Simulation summary

compound; space group; case; method; remark; result
amorphous In-Ga oxide (In:Ga = 1:2); -; "O atom (neighbours Ga at 1.88 Å (which has 3 O), Ga at 1.96 Å (5 O), Ga at 2.13 Å (6 O), In at 2.30 Å (6 O); 3.51 Å from the defect) at an O vacancy holding one H (charge 0; as H on metal; the missing O was bonded to 1 In and 2 Ga; nearest metals Ga at 1.8 Å, Ga at 1.9 Å, In at 2.5 Å, In at 3.3 Å and Ga at 3.4 Å)"; HSE06 on r²SCAN geometries; "not checked against measurements; a learned potential made the glass; this form is never the stable one in HSE06"; "isotropic ¹⁷O hyperfine constant a_iso -51.6 MHz; smallest-magnitude principal value of the ¹⁷O hyperfine tensor -41.9 MHz; ¹⁷O hyperfine principal value (intermediate in magnitude) -42.3 MHz; ¹⁷O HFC tensor principal value of greatest magnitude -70.7 MHz"
reaction AlH(CH3)2* → AlH(CH3)* + CH3* on Al/Ni-terminated NiAl(110) precovered with 3.0 Me-amd per nm²; -; 1.64 nm² cell, Me-amd: N,N'-dimethylacetamidinate; r²SCAN+rVV10//rev-vdW-DF2; "the same calculation in rev-vdW-DF2 missed its lab check on clean surfaces' barriers; the barrier may be too high, as the path starts above the reactants' lowest state; the layer rearranges into a higher form than its reference, and a lower one may exist; the clean surface's cell may differ in width"; coverage-induced shift of the transition-state energy from its clean-surface value, both relative to the gas phase 0.97 eV
beta-Ga2O3 (010) (clean surface); -; F atom (bonded to 2 Ga of the surface) of reacted HF (split into F (on Ga) and H (on O)), surface concentration Γ = 0.73 nm⁻²; r²SCAN ΔSCF on r²SCAN+rVV10 geometries; "its lab check passed, but had no case like this; the surface is metastable, as it has a lower form; other products may be lower"; F 1s binding energy (referenced to the vacuum level of the adsorbate-free surface, calibrated to one measured line) 691.40 eV
gas-phase dissociative ionization e⁻ + Nb(O)HEt2 → NbHEt2 + O⁺ + 2 e⁻; -; -; ωB97M-V//ωB97X-D3(BJ); not checked against measurements; reaction threshold energy from thermochemistry at 0 K 21.43 eV
4H-silicon carbide; No. 186; complex of a vacant Si site and a S-on-C substitution, 4H host, defect with charge -2 and Cs point-group symmetry; HSE06 at r²SCAN's lattice; -; average S–Si bond length over 3 bonds to the defect S 2.175 Å
amorphous In-Ga-Zn-O (In:Ga:Zn = 1:3:6); -; "Zn atom (neighbours O at 1.98, 2.03, 2.13 and 2.39 Å; H at 1.69 Å; nearest metal Zn at 2.84 Å; 1.69 Å from the defect) at interstitial H (charge -1; as H on metal; nearest metals Zn at 1.7 Å, Zn at 1.9 Å, Zn at 2.0 Å, Zn at 3.1 Å and Zn at 3.4 Å)"; r²SCAN; "not checked against measurements; a learned potential made the glass; usually not the lowest form at this charge; includes a lasting rearrangement of the glass; without the cell's charged background, about 0.2 eV higher per unit of positive charge; with the core hole its sign may differ"; "initial-state ΔBE(Zn 1s) vs. the Zn mean in the defect-free film 0.50 eV; initial-state Zn 1s core-level binding energy shift relative to the same atom in the defect-free structure 0.89 eV"
rutile TiO2; P42/mnm; Y on Ti's site, charge 0, spin 1/2, about C1 symmetry, nucleus: O with 3 Ti at 1.94 to 2.00 Å, 2.76 Å from the atom with the most spin; DD-PBE0 on HSE06 geometries; -; "isotropic hyperfine parameter a for ¹⁷O -4.38 MHz; A_dip(¹⁷O) (A∥ = A_iso + 2A_dip) -4.46 MHz; net spin within the atom's Voronoi cell 0.025 electrons"
theta-alumina; No. 12; Al-vacancy-assisted migration of Al-site Y, path: the lowest for long-range travel along one line, charge -3; GGA-PBEsol; not checked against measurements; migration energy 2.94 eV
tetragonal (P42/nmc) HfO2 with N on 3.12% of the anion sites and compensating vacancies on 1.56% of the O sites; -; clamped to the polar phase's (001) plane at -2% biaxial strain, in its own lowest orientation, Hf32O61N2 cell; r²SCAN; "not checked against measurements; the tetragonal cell is distorted, and is tetragonal only on average"; "shortest axis of the pseudocubic unit cell 4.931 Å; intermediate pseudocubic lattice constant 5.138 Å; longest pseudocubic lattice constant 5.210 Å"
ZrO2(-111) (monoclinic, hydroxylated, bridging OH at 4.5 nm⁻²); -; "surface O atom (bonded to Zr, and to Zr of the adsorbate; 0.6 Å above the adsorbate-free surface's top heavy atom) beside the adsorbed product of the step (O)2Zr(NEtMe)2* + H2O → (O)2Zr(NEtMe)(OH)* + HNEtMe (earlier: Zr(NEtMe)4 binds at O-H and loses NEtMe as HNEtMe, then the grafted group loses NEtMe as HNEtMe to another O-H), surface concentration Γ = 0.75 nm⁻²"; r²SCAN ΔSCF on r²SCAN+rVV10 geometries; "its lab check passed, but had no case like this; the product may have lower forms"; "O 1s binding energy (referenced to the vacuum level of the adsorbate-free surface, calibrated to one measured line) 533.77 eV; O 1s core-level shift with respect to the substrate line -0.89 eV; O 1s BE shift from the substrate line (initial-state part only) -0.93 eV; O 1s XPS shift due to final-state effects, measured from the substrate's own peak 0.04 eV"
formation of Rh(CO)2* and CH2CHCH2* from Rh(CH2CHCH2)(CO)2* on rhodium (111) precovered with CO at an areal density of 7.9 × 10¹⁴ cm⁻²; -; A = 1.01 nm²; rev-vdW-DF2; "this method missed its lab check on clean surfaces' barriers; the barrier may be too high, as the path starts above the reactants' lowest state; the layer rearranges into a higher form than its reference, and a lower one may exist; a lower path may have been missed"; "ETS − EIS, with the adsorbed reactant as initial state 2.23 eV; energy of the activated complex relative to the reactant in the gas phase 0.05 eV"
In2O3 in the amorphous phase; -; "O atom (bonded to 3 In; 3.31 Å from the defect) (the lower in coupling of 2 such) at interstitial H (charge +1; as a hydroxyl; nearest metals In at 2.7 Å, In at 2.7 Å, In at 2.7 Å, In at 3.2 Å and In at 3.8 Å)"; LAK on r²SCAN geometries; "such values missed their lab check; a learned potential made the glass; the structure isn't a minimum in HSE06; the sign means little, as η is near 1"; electric quadrupole coupling constant C_Q of the O-17 nucleus 3.66 MHz
low-cristobalite SiO2(101) (single-silanol coverage: 4.9 nm⁻²); -; "band of the Si-O stretch of OH bonded to Si (mixed with the motion of the slab's own bonds; 3 modes per cell) at the reacting site after the step O-HfCl3* + HCOOH → O-HfCl2(O2CH)* + HCl (earlier: HfCl4 binds at O-H and loses Cl as HCl), simulation cell of 1.6 nm²"; r²SCAN+rVV10; the product may have lower forms; "average length of the stretching bonds 1.619 Å; bond-parallel Cartesian force constant k∥ between the two bonded atoms 28.0 eV/Å²; portion of the band attributable to the stated motion 73 %"
reactant complex of the gas-phase ligand exchange TaCp(CO)4 + Al(CH3)3 → Ta(CH3)(CO)4 + Al(CH3)2Cp; -; multiplicity = 1; ωB97M-V//ωB97X-D3(BJ); not checked against measurements; enthalpy change from the free reactants at 298 K -35.6 kJ/mol
amorphous In-Ga-Zn-O (In:Ga:Zn = 1:4:1); -; "O atom (bonded to 2 Ga and 1 Zn; 3.18 Å from the defect) at an O vacancy (charge +2; the missing O was bonded to 2 Ga and 1 Zn; nearest metals Ga at 2.0 Å, Ga at 2.3 Å, Ga at 2.6 Å, Zn at 2.7 Å and In at 3.4 Å)"; HSE06 on r²SCAN geometries; "such values missed their lab check; a learned potential made the glass; includes a lasting rearrangement of the glass"; electric quadrupole coupling constant C_Q of the O-17 nucleus 6.23 MHz
gas-phase protolysis Ru(Me-amd)2(CO)2 + HCOOH → Ru(Me-amd)(HCOO)(CO)2 + HMe-amd; -; HMe-amd: N,N'-dimethylacetamidine, Me-amd: N,N'-dimethylacetamidinate; r²SCAN-D4//ωB97X-D3(BJ); the same calculation in ωB97M-V missed its lab check on transition metals' reaction enthalpies; heat of reaction ΔH at 298 K 0.7 kJ/mol
inward diffusion of N at the Mo(100) surface; -; 1.3 N atoms/nm², from its most stable site on the surface to that up to 2.15 Å deep; rev-vdW-DF2 + harmonic transition-state theory; "this method missed its lab check; run without spin, though it may be magnetic"; "rate constant at 200 °C expressed as log₁₀(k/s⁻¹) -29.1; rate constant at 300 °C expressed as log₁₀(k/s⁻¹) -21.8; rate constant at 400 °C expressed as log₁₀(k/s⁻¹) -16.7"
boron nitride (BN); No. 216; complex of a C-on-N substitution and a C-on-N substitution, lowest formation energy configuration for each q; HSE; not checked against measurements; "V_rel (q = 0) 3.5 Å^3; (dE_f/dε_∥)_min over orientations, (001) biaxial strain, tension positive, q = 0 -225 meV/%; (dE_f/dε_∥)_max over orientations, (001) biaxial strain, tension positive, q = 0 41 meV/%; rate of change of the formation energy with uniaxial-stress tensile strain along [110], q = 0, lowest value over orientations -113 meV/%; strain sensitivity of the defect formation energy under [110] uniaxial tensile stress, signed maximum over orientations (q = 0) 143 meV/%"
Ir interstitial in a-Al2O3; -; charge: +1, configurational average over supercells; r²SCAN; a learned potential made the glass; "Ir Bader charge, transition-state configuration of migration 0.20 e; E_strain of the glass (transition state of migration) 3.76 eV"
H at an interstitial site in amorphous In-Ti oxide (In:Ti = 5:1 at. ratio); -; site-averaged; DD-PBE0; "a learned potential made the glass; not checked against measurements; single trapped electrons weren't searched, and may be lower in hybrids; some of its traps are shallow in r2SCAN, and may ionise in a larger cell"; "transition level ε(−/+) measured down from the CBM -0.30 eV; trap depth below EC of the (+1/-1) level, after any downhill migration hop in each charge state -0.31 eV"
hafnon (hafnium silicate); -; complex of an interstitial H atom and a B-on-Si substitution, charge +1, spin 1/2, about C1 symmetry, nucleus: B with 4 O at 1.41 to 1.58 Å, part of the defect, 1.55 Å from the atom with the most spin; PBEsol on HSE06 geometries; -; "isotropic component of the boron-11 hyperfine interaction -14.7 MHz; dipolar hyperfine coupling T of ¹¹B (A∥ = a_iso + 2T) 2.04 MHz; ¹¹B nuclear quadrupole coupling eQV_zz/h -1.08 MHz; net spin within the atom's Voronoi cell -0.010 electrons"
ordered In0.5Al0.5P; No. 115; K-on-In substitution; r²SCAN; -; "minimum K–P interatomic distance in charge state +1 2.90 Å; off-center distance of the K dopant, charge state +1 1.00 Å; minimum K–P interatomic distance in charge state -1 2.79 Å; off-center distance of the K dopant, charge state -1 0.57 Å; minimum K–P interatomic distance in charge state -2 2.81 Å; off-center distance of the K dopant, charge state -2 0.16 Å"
amorphous ZrSiO4; -; reaction Si-O + H2 → Si-H + H-O of one molecule with one Si-O bond, at one 1.59 Å bond picked for a low transition state, with the attacked Si bonded to 4 O, and the leaving O to 1 Si and 1 Zr at an angle of 126° to the bond; r²SCAN+rVV10; a learned potential made the glass; change in zero-point energy on forming the prereaction complex from the gas-phase molecule and the empty glass 0.13 eV
C; Fd-3m; Mg on C's site, net spin 3 μB at charge +1 and 2 μB at charge 0; HSE; such energies were too low in their lab check; "photon energy of vertical emission on electron capture at charge +1, if radiative 3.83 eV; vertical electron photoionization energy of the defect in charge state 0 4.12 eV; vertical emission energy for radiative hole capture at charge state 0 1.17 eV; optical ionization energy (vertical) for hole detrapping from charge +1 1.47 eV"
the gas-phase dissociation Ti(NMe2)3(OSiH3)⁻ → Ti(NMe2)2(OSiH3) + NMe2⁻; -; -; ωB97M-V//ωB97X-D3(BJ); not checked against measurements; dissociation energy (T = 0 K) 3.38 eV
CH4* scission to CH3* + H* on Si-terminated CoSi2 (111) precovered by 5.4 CH3 nm⁻²; -; A = 1.12 nm²; r²SCAN+rVV10//rev-vdW-DF2; "the same calculation in rev-vdW-DF2 missed its lab check on clean surfaces' barriers; the surface itself rearranges; the layer rearranges into a lower form than its reference"; reverse activation barrier from the separately adsorbed products 1.86 eV
Co solute at the Rh(111)∥BLG coincidence-lattice interface; -; one solute atom per 0.81 nm², matched at 13:16 surface cells, rotated by 13.9°, graphene strained by -1.6% and -1.6%; RPBE+D4; "the same calculation in r2SCAN missed its lab check; an idealized interface, with no sites tried inside the graphene; its dispersion energy is unsure; its electronic state is unsure"; ΔW_sep per solute atom (Rice-Wang), solute on the Rh fracture surface, negative for embrittlement -0.02 eV
polar orthorhombic hafnium oxide; No. 29; complex of a La-on-Hf substitution and a F-on-O substitution, charge -1, spin 1/2, on the O site with 3 Hf at a mean 2.10 Å, about C1 symmetry, nucleus: Hf with 7 O at 2.06 to 2.22 Å, 3.36 Å from the atom with the most spin; PBEsol on HSE06 geometries; "hardly checked against measurements for such a metal; this charge is never the stable one; the electron may be partly the host's own; the orbital term is left out, and may be large; the isotropic part lacks core polarization"; "Hf-177 isotropic HFCC 27.8 MHz; ¹⁷⁷Hf dipolar HFC A_dip (A∥ = A_iso + 2A_dip) -1.08 MHz"
wurtzite aluminum nitride; No. 186; complex of a vacant N site and a Ga-on-Al substitution, charge +2, spin 1/2, about Cs symmetry, nucleus: N with 3 Al at 1.88 to 1.91 Å and 1 Ga at 1.90 Å, 1.9 Å from the atom with the most spin; DD-PBE0 on HSE06 geometries; -; "isotropic part of the nitrogen-14 hyperfine tensor 5.51 MHz; dipolar hyperfine coupling T of ¹⁴N (A∥ = A_iso + 2T) 2.53 MHz; ¹⁴N nuclear quadrupole coupling constant 1.49 MHz; net spin within the atom's Voronoi cell 0.046 electrons"
wurtzite-type AlN with calcium substituted on 16.7% and hafnium on 16.7% of the cation sites; -; film orientation (0001), biaxial strain +2%, one Al32Ca8Hf8N48 SQS, switching path: uniform, via layered hexagonal; DFT-LDA; not checked against measurements; "energy barrier for polarization reversal 157.0 meV per formula unit; ΔE between final and initial polarization states, E_final − E_initial, with dopants kept on their original sites -17.7 meV per formula unit; spontaneous polarization Ps (half the switched charge along c) 99.4 μC/cm2"
single tin adatom at a close-packed step of Au(100); -; -; r²SCAN+rVV10; this method missed its lab check on metal adatoms; step-foot adsorption energy, E_ads = E(slab+atom) − E(slab) − E(atom) -4.409 eV
Si0.5Ge0.5(100)-(2×1), with one Cl on each dimer atom; -; "N atom (bonded to 2 H and C, and to Si of the surface; donating 2 H bonds to Cl) of intact adsorbed aniline, coverage 0.82 per nm²"; PBEsol ΔSCF on r²SCAN+rVV10 geometries; "not checked against measurements; one random arrangement of the alloy"; ΔEB(N 1s) relative to N bound to 2 H and C in aniline vapor 0.75 eV